First-principles data

formula  symmetry  case  method  phonon-limited resistivity at 77 K from the Ziman formula (r2SCAN, including any spin-orbit correction) [μΩ·cm]
tungsten  No. 229  spin-orbit: if heavy  the Boltzmann equation for a metal (r2SCAN, scaled by Ziman's formula, with PBEsol's spin-orbit correction)  0.68
HfAu$_{3}$  No. 59  -  the Boltzmann equation for a metal (r2SCAN, scaled by Ziman's formula, with PBEsol's spin-orbit correction)  5.34
Sc$_{3}$MgIr$_{2}$  No. 123  -  the Boltzmann equation for a metal (r2SCAN, scaled by Ziman's formula, with PBEsol's spin-orbit correction)  2.67
Zr$_{2}$Be$_{2}$Hg  No. 65  spin-orbit: if heavy  the Boltzmann equation for a metal (r2SCAN, scaled by Ziman's formula, with PBEsol's spin-orbit correction)  5.65
HfIrAl$_{5}$  No. 123  -  the Boltzmann equation for a metal (r2SCAN, scaled by Ziman's formula, with PBEsol's spin-orbit correction)  2.49
TaV$_{4}$Tc$_{3}$  No. 229  spin-orbit: if heavy  the Boltzmann equation for a metal (r2SCAN, scaled by Ziman's formula, with PBEsol's spin-orbit correction)  0.73
MgNi$_{2}$Sn$_{2}$  No. 59  -  the Boltzmann equation for a metal (r2SCAN, scaled by Ziman's formula, with PBEsol's spin-orbit correction)  2.09
LuAlSi  Cmcm  -  the Boltzmann equation for a metal (r2SCAN, scaled by Ziman's formula, with PBEsol's spin-orbit correction)  1.86
ThAgSn$_{2}$  No. 139  -  the Boltzmann equation for a metal (r2SCAN, scaled by Ziman's formula, with PBEsol's spin-orbit correction)  8.91
AcIr$_{2}$Al$_{5}$  No. 71  -  the Boltzmann equation for a metal (r2SCAN, scaled by Ziman's formula, with PBEsol's spin-orbit correction)  5.07
Li$_{8}$Au  No. 139  -  the Boltzmann equation for a metal (r2SCAN, scaled by Ziman's formula, with PBEsol's spin-orbit correction)  3.02
Hf$_{3}$ZrBN$_{3}$  No. 160  spin-orbit: if heavy  the Boltzmann equation for a metal (r2SCAN, scaled by Ziman's formula, with PBEsol's spin-orbit correction)  3.88
Sr$_{2}$PtAs$_{2}$  No. 12  -  the Boltzmann equation for a metal (r2SCAN, scaled by Ziman's formula, with PBEsol's spin-orbit correction)  21.86
HfTa$_{2}$C$_{3}$  No. 71  -  the Boltzmann equation for a metal (r2SCAN, scaled by Ziman's formula, with PBEsol's spin-orbit correction)  2.71
Ti2Ir6B  Fm-3m  -  the Boltzmann equation for a metal (r2SCAN, scaled by Ziman's formula, with PBEsol's spin-orbit correction)  3.09
CaIrIn$_{4}$  No. 51  -  the Boltzmann equation for a metal (r2SCAN, scaled by Ziman's formula, with PBEsol's spin-orbit correction)  4.60
Ta$_{4}$NiGa  No. 97  spin-orbit: if heavy  the Boltzmann equation for a metal (r2SCAN, scaled by Ziman's formula, with PBEsol's spin-orbit correction)  12.48
Y$_{2}$C$_{2}$Te  No. 15  -  the Boltzmann equation for a metal (r2SCAN, scaled by Ziman's formula, with PBEsol's spin-orbit correction)  35.92
BiIn4Te3  I4/mmm  -  the Boltzmann equation for a metal (r2SCAN, scaled by Ziman's formula, with PBEsol's spin-orbit correction)  5.45
Th$_{3}$Au  No. 63  -  the Boltzmann equation for a metal (r2SCAN, scaled by Ziman's formula, with PBEsol's spin-orbit correction)  14.22
Zr$_{4}$GeTe$_{5}$  No. 12  -  the Boltzmann equation for a metal (r2SCAN, scaled by Ziman's formula, with PBEsol's spin-orbit correction)  16.41
Zr$_{6}$IrSb$_{2}$  No. 189  -  the Boltzmann equation for a metal (r2SCAN, scaled by Ziman's formula, with PBEsol's spin-orbit correction)  9.23
Hf$_{3}$Pd$_{4}$Ge$_{4}$  No. 71  -  the Boltzmann equation for a metal (r2SCAN, scaled by Ziman's formula, with PBEsol's spin-orbit correction)  12.86
Hf$_{2}$MoSi$_{2}$  No. 127  -  the Boltzmann equation for a metal (r2SCAN, scaled by Ziman's formula, with PBEsol's spin-orbit correction)  7.95